{"formula": "surface reaction SiH₄* → SiH₃* + H* on the (111) face of NiSi with mixed Ni–Si termination and 1.9 preadsorbed OCH(CH3)CH2N(CH3)2 per nm²", "case": "1.54 nm² cell, dmap: 1-dimethylamino-2-propoxide", "xc": "rev-vdW-DF2", "remark": "this method missed its lab check on clean surfaces' barriers; the layer has a lower arrangement that the search missed; it binds differently on the clean surface; the clean surface's cell may differ in width; the clean surface's value is doubtful", "transition-state destabilisation relative to the clean surface, both energies referenced to the gas (positive = less stable) [eV]": 0.06}
{"formula": "reaction RuCp2* → Ru(cyclo[CCHCHCHCH])(Cp)* + H* on Ru(10-15) precovered with 8.9 NH per nm²", "case": "periodic surface cell of 1.69 square nanometres", "xc": "optB88-vdW//rev-vdW-DF2", "remark": "the same calculation in rev-vdW-DF2 missed its lab check on clean surfaces' barriers; the clean surface was searched harder than the layer; it binds differently on the clean surface", "transition-state destabilisation relative to the clean surface, both energies referenced to the gas (positive = less stable) [eV]": 2.88}
{"formula": "elementary step SiH₂Cl₂* → SiH₂Cl* + Cl* on NbSi₂(101̄2) (Si termination) with CH₃ pre-adsorbed at 7.8 per nm²", "case": "periodic surface cell of 1.53 square nanometres", "xc": "r²SCAN+rVV10//rev-vdW-DF2", "remark": "the same calculation in rev-vdW-DF2 missed its lab check on clean surfaces' barriers; the surface itself rearranges; the layer rearranges into a higher form than its reference, and a lower one may exist; may include a further rebuilding of the surface; it binds differently on the clean surface", "transition-state destabilisation relative to the clean surface, both energies referenced to the gas (positive = less stable) [eV]": 1.43}
{"formula": "the reaction MoO2Cl2* + Si* → MoO2Cl* + SiCl* on Si-terminated Mo3Si(110) precovered with 11.8 O per nm²", "case": "1.35 nm² cell", "xc": "rev-vdW-DF2", "remark": "this method missed its lab check on clean surfaces' barriers; the layer has a lower arrangement that the search missed; the barrier may be too high, as the path starts above the reactants' lowest state; the surface itself rearranges; the layer rearranges into a higher form than its reference, and a lower one may exist", "transition-state destabilisation relative to the clean surface, both energies referenced to the gas (positive = less stable) [eV]": 5.10}
{"formula": "decomposition of HCOOH* to COOH* + H* on the (321) surface of molybdenum precovered with ethylbenzene at 1.2 molecules per square nanometer", "case": "1.67 nm² cell, PhEt: ethylbenzene", "xc": "r²SCAN+rVV10//rev-vdW-DF2", "remark": "the same calculation in rev-vdW-DF2 missed its lab check on clean surfaces' barriers; the clean surface's cell may differ in width", "transition-state destabilisation relative to the clean surface, both energies referenced to the gas (positive = less stable) [eV]": 0.01}
{"formula": "reaction Si2Cl6* → SiCl2SiCl3* + Cl* on Si-terminated PtSi(011) (axes b < a < c) precovered with 3.8 PF3 per nm²", "case": "periodic surface cell of 1.58 square nanometres", "xc": "r²SCAN+rVV10//rev-vdW-DF2", "remark": "the same calculation in rev-vdW-DF2 missed its lab check on clean surfaces' barriers; the layer has a lower arrangement that the search missed; the surface itself rearranges; DFT didn't follow the whole path; it binds differently on the clean surface", "transition-state destabilisation relative to the clean surface, both energies referenced to the gas (positive = less stable) [eV]": 0.33}
{"formula": "SiH₂I₂* → SiH₂I* + I* step on Co/Si-terminated CoSi(100) carrying 1.3 preadsorbed N,N'-diisopropylacetamidinate (iPr-amd) ligands per nm²", "case": "1.56 nm² cell, iPr-amd: N,N'-diisopropylacetamidinate", "xc": "r²SCAN+rVV10//rev-vdW-DF2", "remark": "the same calculation in rev-vdW-DF2 missed its lab check on clean surfaces' barriers; the slab's lower magnetic state isn't used; the clean surface's cell may differ in width", "transition-state destabilisation relative to the clean surface, both energies referenced to the gas (positive = less stable) [eV]": 0.93}
{"formula": "fragmentation of adsorbed SiH₃N(CH₃)₂ into adsorbed SiH₂N(CH₃)₂ and one hydrogen adatom on the Si-terminated (111) face of C54 TiSi₂ precovered with iodine at an areal density of 5.9 atoms/nm²", "case": "periodic surface cell of 1.36 square nanometres", "xc": "r²SCAN+rVV10//rev-vdW-DF2", "remark": "the same calculation in rev-vdW-DF2 missed its lab check on clean surfaces' barriers; the layer has a lower arrangement that the search missed; the saddle has no imaginary mode on a rigid slab; the surface itself rearranges; it binds differently on the clean surface", "transition-state destabilisation relative to the clean surface, both energies referenced to the gas (positive = less stable) [eV]": 1.41}
{"formula": "the reaction Rh(MeCp)(chd)* + O* → Rh(cyclo[C(CH2)CHCHCHCH])(chd)* + OH* on Rh(211) precovered with 7.9 O per nm²", "case": "1.78 nm² cell, chd: 1,3-cyclohexadiene", "xc": "r²SCAN+rVV10//rev-vdW-DF2", "remark": "the same calculation in rev-vdW-DF2 missed its lab check on clean surfaces' barriers; the layer rearranges into a higher form than its reference, and a lower one may exist; the slab's lower magnetic state isn't used; it binds differently on the clean surface; the clean surface's cell may differ in width", "transition-state destabilisation relative to the clean surface, both energies referenced to the gas (positive = less stable) [eV]": 2.74}
{"formula": "decomposition of Si₂H₆* to SiH₃SiH₂* + H* over silicon-terminated TaSi₂(101̄2) with preadsorbed iodine (6.5 atoms/nm²)", "case": "periodic surface cell of 1.53 square nanometres", "xc": "RPBE//rev-vdW-DF2", "remark": "the surface itself rearranges; the layer rearranges into a higher form than its reference, and a lower one may exist; the search may have missed a lower arrangement of the layer; it binds differently on the clean surface; the clean surface's value is doubtful", "transition-state destabilisation relative to the clean surface, both energies referenced to the gas (positive = less stable) [eV]": 2.42}
{"formula": "cleavage of SiH₃Cl* into SiH₂Cl* + H* on a tetragonal MoSi₂(112) slab terminated by Si and pre-covered by 4.0 N(CH₃)₂ per nm²", "case": "periodic surface cell of 1.24 square nanometres", "xc": "rev-vdW-DF2", "remark": "this method missed its lab check on clean surfaces' barriers; it binds differently on the clean surface", "transition-state destabilisation relative to the clean surface, both energies referenced to the gas (positive = less stable) [eV]": 0.43}
{"formula": "reaction H2O2* → 2 OH* on Ir(111) precovered with 2.5 Me-amd per nm²", "case": "1.61 nm² cell, Me-amd: N,N'-dimethylacetamidinate", "xc": "RPBE//rev-vdW-DF2", "remark": "it binds differently on the clean surface; the clean surface's cell may differ in width", "transition-state destabilisation relative to the clean surface, both energies referenced to the gas (positive = less stable) [eV]": -0.13}
{"formula": "reaction Co(iPr-amd)2* → Co(CH3CH(CH3)NC(CH2)NCH(CH3)CH3)(iPr-amd)* + H* on Si-terminated CoSi2(111) precovered with 4.0 CH3 per nm²", "case": "1.49 nm² cell, iPr-amd: N,N'-diisopropylacetamidinate", "xc": "rev-vdW-DF2", "remark": "this method missed its lab check on clean surfaces' barriers; the clean surface was searched harder than the layer; it binds differently on the clean surface", "transition-state destabilisation relative to the clean surface, both energies referenced to the gas (positive = less stable) [eV]": 1.89}
{"formula": "reaction SiH₂I₂* → SiHI₂* + H* on Ru/Si-terminated CsCl-type RuSi(110) with 6.2 CO per nm² preadsorbed", "case": "periodic surface cell of 0.97 square nanometres", "xc": "r²SCAN+rVV10//rev-vdW-DF2", "remark": "the same calculation in rev-vdW-DF2 missed its lab check on clean surfaces' barriers; the clean surface's value is doubtful", "transition-state destabilisation relative to the clean surface, both energies referenced to the gas (positive = less stable) [eV]": 1.08}
{"formula": "reaction AlH3(N(CH3)3)* → AlH2(N(CH3)3)* + H* on Al-terminated Al3Ta(110) precovered with 7.2 CH3 per nm²", "case": "periodic surface cell of 1.4 square nanometres", "xc": "r²SCAN+rVV10//rev-vdW-DF2", "remark": "the same calculation in rev-vdW-DF2 missed its lab check on clean surfaces' barriers; the layer has a lower arrangement that the search missed; only an estimate, as no saddle converged; the clean surface's value is doubtful", "transition-state destabilisation relative to the clean surface, both energies referenced to the gas (positive = less stable) [eV]": 0.34}
{"formula": "reaction Ni(iPr-amd)2* → Ni(CH₃CH(CH₃)NC(CH₃)NC(CH₃)CH₃)(iPr-amd)* + H* on Al/Ni-terminated NiAl(110) precovered with 7.3 CH₃ per nm²", "case": "1.64 nm² cell, iPr-amd: N,N'-diisopropylacetamidinate", "xc": "rev-vdW-DF2", "remark": "this method missed its lab check on clean surfaces' barriers; it binds differently on the clean surface", "transition-state destabilisation relative to the clean surface, both energies referenced to the gas (positive = less stable) [eV]": 1.15}
{"formula": "decomposition of TiF₂* to TiF* + F* over aluminum-terminated Al₃Ti(110) with preadsorbed carbon (10.7 atoms/nm²)", "case": "periodic surface cell of 1.4 square nanometres", "xc": "optB88-vdW//rev-vdW-DF2", "remark": "the same calculation in rev-vdW-DF2 missed its lab check on clean surfaces' barriers; the layer has a lower arrangement that the search missed; the saddle has no imaginary mode on a rigid slab; the surface itself rearranges; counts from the reactant's rearranged layer; the top may be too high, as its layer is in a higher form than the reactant's; may include a further rebuilding of the surface; the saddle is mainly another motion than the bond's breaking", "transition-state destabilisation relative to the clean surface, both energies referenced to the gas (positive = less stable) [eV]": -2.70}
{"formula": "the reaction Cu(hfac)(cod)* + H* → Cu(cod)* + Hhfac* on Al-terminated θ-CuAl2(001) precovered with 13.7 H per nm²", "case": "1.83 nm² cell, Hhfac: hexafluoroacetylacetone (enol), cod: 1,5-cyclooctadiene, hfac: hexafluoroacetylacetonate", "xc": "rev-vdW-DF2", "remark": "this method missed its lab check on clean surfaces' barriers; the surface itself rearranges; the layer rearranges into a higher form than its reference, and a lower one may exist; may include a further rebuilding of the surface; the clean surface was searched harder than the layer; only an estimate, as no saddle converged; it binds differently on the clean surface; the clean surface's cell may differ in width; the clean surface's value is doubtful", "transition-state destabilisation relative to the clean surface, both energies referenced to the gas (positive = less stable) [eV]": 1.30}
{"formula": "the reaction NiCl2* → NiCl* + Cl* on Si-terminated NiSi2(111) precovered with 15.6 Ni per nm²", "case": "1.15 nm² cell", "xc": "rev-vdW-DF2", "remark": "this method missed its lab check on clean surfaces' barriers; the clean surface's value is doubtful", "transition-state destabilisation relative to the clean surface, both energies referenced to the gas (positive = less stable) [eV]": -0.08}
{"formula": "the reaction Rh(CH2CHCH2)(CO)2* → Rh(CH2CHCH2)(CO)* + CO* on Si-terminated MnP-type RhSi(011) (axes b < a < c) precovered with 3.8 N(CH3)2 per nm²", "case": "1.58 nm² cell", "xc": "optB88-vdW//rev-vdW-DF2", "remark": "the same calculation in rev-vdW-DF2 missed its lab check on clean surfaces' barriers; the clean surface's value is doubtful", "transition-state destabilisation relative to the clean surface, both energies referenced to the gas (positive = less stable) [eV]": 0.98}
{"formula": "the reaction AlH3(N(CH3)3)* → AlH3* + N(CH3)3* on Al/Sc-terminated Al3Sc(111) precovered with 2.5 Me-amd per nm²", "case": "2.03 nm² cell, Me-amd: N,N'-dimethylacetamidinate", "xc": "rev-vdW-DF2", "remark": "this method missed its lab check on clean surfaces' barriers; the layer rearranges into a higher form than its reference, and a lower one may exist; only an estimate, as no saddle converged; the clean surface's cell may differ in width", "transition-state destabilisation relative to the clean surface, both energies referenced to the gas (positive = less stable) [eV]": 0.29}